Relaxed structures from a DFT study of Cu on Zn's site at the intrinsic stacking fault on (111) in ZnS (F-43m)

They can include metastable forms and reference structures, such as a clean host or a free molecule. Learned potentials proposed many of the starting structures, and made any amorphous part.

A guest at one site (CuS96Zn95, charge -1), relaxed in r2SCAN:
192
Lattice="11.4345 -6.6017 0 0 13.2034 0 0 0 24.9151" pbc="T T T"
S 5.719 -3.301 2.323
S 9.534 -3.302 2.32
S 0 0.001 2.291
S 3.807 -0.002 2.32
S 7.623 0.001 2.325
S 1.901 3.299 2.32
S 5.715 3.301 2.323
S 9.528 3.307 2.32
S 0 6.605 2.323
S 3.811 6.603 2.325
S 7.627 6.599 2.32
S 1.906 9.909 2.32
Zn 7.632 -4.406 3.083
Zn 1.866 -1.077 3.076
Zn 5.709 -1.097 3.086
Zn 9.53 -1.108 3.086
Zn 0 2.156 3.076
Zn 3.802 2.196 3.083
Zn 7.63 2.207 3.086
Zn 1.904 5.493 3.086
Zn 5.726 5.505 3.086
Zn 9.568 5.525 3.076
Zn 0 8.813 3.083
Zn 3.805 8.809 3.086
S 7.625 -4.402 5.432
S 1.909 -1.101 5.436
S 5.718 -1.101 5.433
S 9.529 -1.098 5.433
S 0 2.205 5.436
S 3.809 2.2 5.432
S 7.621 2.201 5.433
S 1.905 5.504 5.433
S 5.716 5.501 5.433
S 9.526 5.5 5.436
S 0 8.805 5.432
S 3.813 8.803 5.433
Zn 9.534 -5.504 6.2
Zn 3.809 -2.199 6.203
Zn 7.624 -2.202 6.201
Zn 1.9 1.098 6.201
Zn 5.715 1.101 6.201
Zn 9.529 1.103 6.201
Zn 0 4.399 6.203
Zn 3.81 4.4 6.2
Zn 7.625 4.403 6.203
Zn 1.905 7.705 6.2
Zn 5.719 7.702 6.201
Zn 0 11.01 6.2
S 9.528 -5.5 8.546
S 3.813 -2.201 8.547
S 7.624 -2.2 8.544
S 1.906 1.101 8.546
S 5.717 1.101 8.544
S 9.529 1.102 8.544
S 0 4.404 8.547
S 3.811 4.402 8.544
S 7.621 4.401 8.547
S 1.906 7.703 8.544
S 5.718 7.702 8.544
S 0 11.003 8.546
Zn 5.719 -3.301 9.325
Zn 9.529 -3.3 9.324
Zn 0 0.001 9.324
Zn 3.811 0 9.324
Zn 7.623 0.001 9.323
Zn 1.905 3.301 9.324
Zn 5.716 3.301 9.325
Zn 9.529 3.303 9.324
Zn 0 6.604 9.325
Zn 3.812 6.603 9.323
Zn 7.624 6.602 9.324
Zn 1.906 9.904 9.324
S 5.718 -3.3 11.667
S 9.529 -3.3 11.667
S 0 0.001 11.667
S 3.812 0.001 11.667
S 7.623 0.001 11.666
S 1.906 3.302 11.667
S 5.717 3.301 11.667
S 9.529 3.301 11.667
S 0 6.603 11.667
S 3.812 6.602 11.666
S 7.623 6.603 11.667
S 1.906 9.903 11.667
Zn 9.529 -5.501 12.453
Zn 3.812 -2.2 12.452
Zn 7.623 -2.2 12.453
Zn 1.906 1.101 12.453
Zn 5.717 1.101 12.453
Zn 9.528 1.101 12.453
Zn 0 4.402 12.452
Zn 3.811 4.402 12.453
Zn 7.623 4.402 12.452
Zn 1.906 7.703 12.453
Zn 5.717 7.702 12.453
Zn 0 11.004 12.453
S 9.529 -5.501 14.789
S 3.811 -2.2 14.788
S 7.623 -2.2 14.789
S 1.906 1.101 14.789
S 5.717 1.101 14.789
S 9.529 1.101 14.789
S 0 4.401 14.788
S 3.811 4.402 14.789
S 7.623 4.402 14.788
S 1.906 7.703 14.789
S 5.717 7.703 14.789
S 0 11.004 14.789
Zn 5.716 -3.3 15.576
Zn 9.529 -3.3 15.577
Zn 0 0.001 15.578
Zn 3.811 0.001 15.577
Zn 7.623 0.001 15.577
Zn 1.905 3.301 15.577
Zn 5.718 3.302 15.576
Zn 9.529 3.302 15.577
Zn 0 6.602 15.576
Zn 3.811 6.602 15.577
Zn 7.624 6.602 15.577
Zn 1.906 9.904 15.577
S 5.716 -3.299 17.903
S 9.529 -3.301 17.903
S 0 0.001 17.903
S 3.81 0.001 17.903
S 7.623 0.001 17.905
S 1.905 3.3 17.903
S 5.719 3.302 17.903
S 9.529 3.303 17.903
S 0 6.601 17.903
S 3.811 6.602 17.905
S 7.624 6.602 17.903
S 1.905 9.905 17.903
Zn 7.622 -4.4 18.694
Zn 1.904 -1.098 18.702
Zn 5.715 -1.099 18.694
Zn 9.529 -1.102 18.694
Zn 0 2.199 18.702
Zn 3.812 2.202 18.694
Zn 7.625 2.203 18.694
Zn 1.905 5.5 18.694
Zn 5.719 5.503 18.694
Zn 9.531 5.503 18.703
Zn 0 8.802 18.694
Zn 3.81 8.804 18.694
S 7.622 -4.4 21.014
S 1.901 -1.097 21.02
S 5.715 -1.098 21.019
S 9.529 -1.103 21.019
S 0 2.195 21.02
S 3.812 2.202 21.014
S 7.626 2.203 21.019
S 1.906 5.499 21.019
S 5.72 5.504 21.019
S 9.534 5.505 21.02
S 0 8.803 21.014
S 3.809 8.804 21.019
Zn 9.529 -5.501 21.848
Zn 3.801 -2.194 21.808
Zn 7.62 -2.204 21.804
Zn 1.905 1.101 21.848
Zn 5.715 1.106 21.804
Zn 9.534 1.1 21.804
Zn 0 4.389 21.808
Zn 3.815 4.398 21.804
Zn 7.634 4.408 21.808
Zn 1.9 7.702 21.804
Zn 5.719 7.708 21.804
Zn 0 11.004 21.848
S 9.557 -5.517 24.14
S 3.806 -2.197 24.133
S 7.622 -2.198 24.131
S 1.877 1.085 24.14
S 5.719 1.101 24.131
S 9.528 1.099 24.131
S 0 4.395 24.133
S 3.812 4.403 24.131
S 7.628 4.405 24.133
S 1.906 7.701 24.131
S 5.715 7.703 24.131
S 0 11.036 24.14
Zn 5.71 -3.296 24.896
Zn 9.527 -3.346 24.886
Cu 0 0.001 24.906
Zn 3.772 0.025 24.886
Zn 7.623 0.001 24.9
Zn 1.906 3.255 24.886
Zn 5.724 3.306 24.896
Zn 9.569 3.324 24.886
Zn 0 6.594 24.896
Zn 3.811 6.602 24.9
Zn 7.662 6.627 24.886
Zn 1.865 9.926 24.886
